At the r2SCAN level, Ti8VMo in P4/m (1 + 1 superlattice) shows a ρ of 5.275 g cm⁻³, a mean NN distance of 2.656 Å, a lattice parameter a of 7.207 Å, a cell length c of 3.211 Å, a mean nearest-neighbour (NN) distance of molybdenum for a coordination number of 8 of 2.670 Å and a mean nearest-neighbour (NN) distance of vanadium for a coordination number of 8 of 2.642 Å.
According to r2SCAN, Ba3Sr3Sn2O2 in R-3m (2 + 2 superlattice) has a ρ of 5.230 g cm⁻³, a mean NN distance of 2.843 Å, a lattice parameter a of 7.501 Å, a cell length c of 36.91 Å, a mean nearest-neighbour (NN) distance of barium for a coordination number of 2 of 2.715 Å and a mean nearest-neighbour (NN) distance of strontium for a coordination number of 2 of 2.600 Å.
According to r2SCAN, rhombohedral Co1 Os3 Sc2 in R-3m, rhombohedral has a ρ of 12.58 g cm⁻³, a mean NN distance of 2.696 Å, a lattice parameter a of 5.148 Å, a cell length c of 12.42 Å and a mean nearest-neighbour (NN) distance of osmium for a coordination number of 6 of 2.565 Å.
Experiment gives PbSnO3 (phase not stated) a density of 8.1 g/cm³. At the PBEsol level, cubic perovskite lead metastannate shows a ρ of 9.173 g cm⁻³, a mean NN distance of 2.206 Å, a lattice parameter a of 4.075 Å and a mean nearest-neighbour (NN) distance of lead for a coordination number of 12 of 2.882 Å.
At the r2SCAN level, orthorhombic Ge1 Si1 Ti2 in Pmc2_1, orthorhombic (periodic 1/1 multilayer) shows a ρ of 5.314 g cm⁻³, a mean NN distance of 2.518 Å, a lattice parameter a of 3.681 Å, a unit cell dimension b of 5.052 Å, a cell length c of 6.602 Å and a mean nearest-neighbour (NN) distance of silicon for a coordination number of 9 of 2.609 Å.
Experiment gives ScAlO3 (perovskite, Pnma) a density of 4.28 g/cm³. According to r2SCAN, ScAlO3 in Pm-3m has a ρ of 4.232 g cm⁻³, a mean NN distance of 1.955 Å, a lattice parameter a of 3.610 Å and a mean nearest-neighbour (NN) distance of scandium for a coordination number of 12 of 2.553 Å.
At the HSE06 level, tetragonal K2 Na2 Po1 Te1 in P4mm, tetragonal (periodic 1/1 multilayer) shows a ρ of 3.501 g cm⁻³, a mean NN distance of 3.302 Å, a lattice parameter a of 5.098 Å, a cell length c of 8.411 Å, a mean nearest-neighbour (NN) distance of polonium for a coordination number of 9 of 3.494 Å and a mean nearest-neighbour (NN) distance of tellurium for a coordination number of 9 of 3.460 Å.
According to r2SCAN, rhombohedral Al1 In1 Rh2 in R-3m, rhombohedral (periodic 2/2 multilayer) has a ρ of 9.646 g cm⁻³, a mean NN distance of 2.598 Å, a lattice parameter a of 4.372 Å, a cell length c of 21.69 Å, a mean nearest-neighbour (NN) distance of indium for a coordination number of 8 of 2.730 Å and a mean nearest-neighbour (NN) distance of aluminum for a coordination number of 8 of 2.650 Å.
According to HSE06, rhombohedral K2 Nb1 O6 Ta1 in R3m, rhombohedral (periodic 2/2 multilayer) has a ρ of 5.807 g cm⁻³, a mean NN distance of 2.076 Å, a lattice parameter a of 5.653 Å, a cell length c of 27.77 Å, a mean nearest-neighbour (NN) distance of niobium for a coordination number of 6 of 2.004 Å and a mean nearest-neighbour (NN) distance of tantalum for a coordination number of 6 of 2.005 Å.
At the r2SCAN level, rhombohedral Co3 Ni3 Ru2 Ta2 Ti2 in R3m, rhombohedral (periodic 2/2 multilayer) shows a ρ of 10.77 g cm⁻³, a mean NN distance of 2.502 Å, a lattice parameter a of 4.716 Å, a cell length c of 48.62 Å, a mean nearest-neighbour (NN) distance of cobalt for a coordination number of 6 of 2.380 Å and a mean nearest-neighbour (NN) distance of nickel for a coordination number of 6 of 2.391 Å.
At the PBEsol level, orthorhombic Ag1 Co2 Rh2 Ru1 in Pmm2, orthorhombic (periodic 1/1 multilayer) shows a ρ of 11.20 g cm⁻³, a mean NN distance of 2.545 Å, a lattice parameter a of 2.655 Å, a unit cell dimension b of 3.677 Å, a cell length c of 8.086 Å and a mean nearest-neighbour (NN) distance of ruthenium for a coordination number of 12 of 2.696 Å.
According to HSE06, Pb2CdHgS3Se in R3m (1 + 1 superlattice) has a ρ of 7.778 g cm⁻³, a mean NN distance of 2.828 Å, a lattice parameter a of 4.096 Å, a cell length c of 39.78 Å, a mean nearest-neighbour (NN) distance of cadmium for a coordination number of 6 of 2.812 Å and a mean nearest-neighbour (NN) distance of mercury for a coordination number of 6 of 2.797 Å.
According to PBEsol, tetragonal Co2 Ga2 Mn2 Ti1 Zr1 in P-4m2, tetragonal (periodic 1/1 multilayer) has a ρ of 8.150 g cm⁻³, a mean NN distance of 2.538 Å, a lattice parameter a of 4.174 Å, a cell length c of 5.920 Å, a mean nearest-neighbour (NN) distance of titanium for a coordination number of 8 of 2.520 Å and a mean nearest-neighbour (NN) distance of zirconium for a coordination number of 8 of 2.598 Å.
At the r2SCAN level, trigonal C1 Nb1 Ti1 in P-3m1, trigonal (periodic 4/4 multilayer) shows a ρ of 6.167 g cm⁻³, a mean NN distance of 2.154 Å, a lattice parameter a of 3.099 Å, a cell length c of 19.79 Å, a mean nearest-neighbour (NN) distance of titanium for a coordination number of 3 of 2.129 Å and a mean nearest-neighbour (NN) distance of niobium for a coordination number of 3 of 2.188 Å.
According to PBEsol, tetragonal Cd1 Mg4 Ti2 Zn1 in P4/mmm, tetragonal (periodic 2/2 multilayer) has a ρ of 4.181 g cm⁻³, a mean NN distance of 2.913 Å, a lattice parameter a of 4.119 Å, a cell length c of 17.35 Å, a mean nearest-neighbour (NN) distance of zinc for a coordination number of 12 of 2.940 Å and a mean nearest-neighbour (NN) distance of cadmium for a coordination number of 12 of 2.991 Å.
According to HSE06, rhombohedral Ge1 Li2 Lu2 Pd2 Si1 in R3m, rhombohedral (periodic 2/2 multilayer) has a ρ of 8.660 g cm⁻³, a mean NN distance of 2.744 Å, a lattice parameter a of 4.513 Å, a cell length c of 44.19 Å, a mean nearest-neighbour (NN) distance of germanium for a coordination number of 8 of 2.770 Å and a mean nearest-neighbour (NN) distance of silicon for a coordination number of 8 of 2.756 Å.
Measurements on Fe1 Ir3 (Pm-3m) find a density of 19.3 g/cm³ (chengdeite, X-ray density) and a = 3.792 Å (chengdeite). According to PBEsol, cubic Fe1 Ir3 in Pm-3m, cubic (remark: not the ground state; doubtful) has a ρ of 19.98 g cm⁻³, a mean NN distance of 2.649 Å, a lattice parameter a of 3.746 Å and a mean nearest-neighbour (NN) distance of iron for a coordination number of 12 of 2.649 Å.
At the HSE06 level, monoclinic Ge1 O2 Pt2 Sn1 in Pc, monoclinic (periodic 1/1 multilayer) shows a ρ of 11.30 g cm⁻³, a mean NN distance of 2.029 Å, a lattice parameter a of 5.670 Å, a unit cell dimension b of 5.651 Å, a cell length c of 5.626 Å and a cell angle beta (conventional cell) of 90.83 degrees.
According to r2SCAN, tetragonal Cu6 Li1 Pd1 in P4/nmm, tetragonal (periodic 2/2 multilayer) has a ρ of 8.556 g cm⁻³, a mean NN distance of 2.546 Å, a lattice parameter a of 3.650 Å, a cell length c of 14.41 Å, a mean nearest-neighbour (NN) distance of palladium for a coordination number of 12 of 2.591 Å and a mean nearest-neighbour (NN) distance of lithium for a coordination number of 12 of 2.549 Å.
At the HSE06 level, tetragonal Al2 Cu1 Li1 S2 Se2 in P-4, tetragonal (periodic 2/2 multilayer) shows a ρ of 3.476 g cm⁻³, a mean NN distance of 2.341 Å, a lattice parameter a of 5.578 Å, a cell length c of 10.64 Å, a mean nearest-neighbour (NN) distance of selenium for a coordination number of 4 of 2.430 Å and a mean nearest-neighbour (NN) distance of sulfur for a coordination number of 4 of 2.335 Å.
According to r2SCAN, La2Pd4Sb2AsP in P-4m2 (1 + 1 superlattice) has a ρ of 8.347 g cm⁻³, a mean NN distance of 2.713 Å, a lattice parameter a of 4.564 Å, a cell length c of 10.05 Å, a mean nearest-neighbour (NN) distance of phosphorus for a coordination number of 4 of 2.490 Å and a mean nearest-neighbour (NN) distance of arsenic for a coordination number of 4 of 2.490 Å.
According to r2SCAN, tetragonal Bi1 Mg2 Sb1 Sr2 in P4/nmm, tetragonal (periodic 2/2 multilayer) has a ρ of 5.032 g cm⁻³, a mean NN distance of 3.215 Å, a lattice parameter a of 4.650 Å, a cell length c of 16.93 Å, a mean nearest-neighbour (NN) distance of antimony for a coordination number of 9 of 3.271 Å and a mean nearest-neighbour (NN) distance of bismuth for a coordination number of 9 of 3.300 Å.
According to r2SCAN, monoclinic Co2 Ge1 Si1 in Pm, monoclinic (periodic 4/4 multilayer) has a ρ of 7.413 g cm⁻³, a mean NN distance of 2.320 Å, a lattice parameter a of 4.845 Å, a unit cell dimension b of 3.670 Å, a cell length c of 11.21 Å and a cell angle beta (conventional cell) of 100.6 degrees.
At the r2SCAN level, orthorhombic zirconium monogermanide in Pnma, orthorhombic shows a ρ of 7.234 g cm⁻³, a mean NN distance of 2.700 Å, a lattice parameter a of 7.102 Å, a unit cell dimension b of 3.919 Å, a cell length c of 5.406 Å and a mean nearest-neighbour (NN) distance of zirconium for a coordination number of 7 of 2.837 Å.
According to r2SCAN, rhombohedral Rh3 Ti2 Zn3 in R-3m, rhombohedral (periodic 2/2 multilayer) has a ρ of 8.731 g cm⁻³, a mean NN distance of 2.592 Å, a lattice parameter a of 5.486 Å, a cell length c of 26.29 Å, a mean nearest-neighbour (NN) distance of rhodium for a coordination number of 12 of 2.707 Å and a mean nearest-neighbour (NN) distance of zinc for a coordination number of 12 of 2.742 Å.
At the r2SCAN level, tetragonal Ca1 Nb2 O6 Sr1 in P4/mmm, tetragonal (periodic 1/1 multilayer) shows a ρ of 5.243 g cm⁻³, a mean NN distance of 2.168 Å, a lattice parameter a of 4.018 Å, a cell length c of 8.034 Å, a mean nearest-neighbour (NN) distance of strontium for a coordination number of 12 of 2.857 Å and a mean nearest-neighbour (NN) distance of calcium for a coordination number of 12 of 2.825 Å.
According to PBEsol, hexagonal Fe1 Mn1 P4 W2 in P-6m2, hexagonal (periodic 2/2 multilayer) has a ρ of 9.592 g cm⁻³, a mean NN distance of 2.313 Å, a lattice parameter a of 3.230 Å, a cell length c of 23.08 Å, a mean nearest-neighbour (NN) distance of iron for a coordination number of 6 of 2.233 Å and a mean nearest-neighbour (NN) distance of manganese for a coordination number of 6 of 2.302 Å.
At the PBEsol level, MgFePd2 in Pmmm (remark: not the ground state) shows a ρ of 8.452 g cm⁻³, a mean NN distance of 2.659 Å, a lattice parameter a of 2.840 Å, a unit cell dimension b of 3.493 Å, a cell length c of 5.803 Å and a mean nearest-neighbour (NN) distance of palladium for a coordination number of 12 of 2.743 Å.
According to rev-vdW-DF2, trigonal S1 Se1 V1 in P3m1, trigonal (periodic 3/3 multilayer) has a ρ of 4.917 g cm⁻³, a mean NN distance of 2.407 Å, a lattice parameter a of 3.255 Å, a cell length c of 17.89 Å, a mean nearest-neighbour (NN) distance of selenium for a coordination number of 3 of 2.477 Å and a mean nearest-neighbour (NN) distance of sulfur for a coordination number of 3 of 2.355 Å.
At the r2SCAN level, tetragonal Pb5 Se6 Sn1 in P4/mmm, tetragonal shows a ρ of 7.736 g cm⁻³, a mean NN distance of 3.056 Å, a lattice parameter a of 4.351 Å, a cell length c of 18.46 Å and a mean nearest-neighbour (NN) distance of selenium for a coordination number of 6 of 3.077 Å.
According to r²SCAN+rVV10, monoclinic Cd1 Ge1 S1 Se1 Sn2 Te2 in Pm, monoclinic (periodic 1/1 multilayer) has a ρ of 5.946 g cm⁻³, a mean NN distance of 2.769 Å, a lattice parameter a of 4.337 Å, a unit cell dimension b of 4.173 Å, a cell length c of 12.18 Å and a cell angle beta (conventional cell) of 92.82 degrees.
At the r2SCAN level, orthorhombic Hf2 Se1 Te1 in Pmc2_1, orthorhombic shows a ρ of 10.59 g cm⁻³, a mean NN distance of 2.777 Å, a lattice parameter a of 3.603 Å, a unit cell dimension b of 6.753 Å, a cell length c of 7.265 Å and a mean nearest-neighbour (NN) distance of hafnium for a coordination number of 8 of 2.929 Å.